compound  symmetry  measured  theory  result
cubic perovskite NbKO3  -  C11 255 GPa (cubic, high-temperature cubic phase), C12 80 GPa (cubic, high-temperature cubic phase)  r2SCAN meta-GGA  isotropic Poisson's ratio 0.235; elastic constant C11 424 GPa; elastic constant C12 80.3 GPa; elastic constant C13 80.3 GPa; elastic constant C33 424 GPa
Ti2CS  P6_3/mmc, #194  Poisson's ratio 0.16 (211 MAX phase)  r2SCAN meta-GGA  isotropic Poisson's ratio 0.203; elastic constant C13 105 GPa; elastic constant C33 381 GPa; elastic constant C44 163 GPa
ZnBaF4  Cmc2_1, #36  -  r2SCAN meta-GGA  isotropic Poisson's ratio 0.308; elastic constant C11 140 GPa; elastic constant C12 44.5 GPa; elastic constant C13 68.0 GPa; elastic constant C33 85.6 GPa; elastic constant C66 29.6 GPa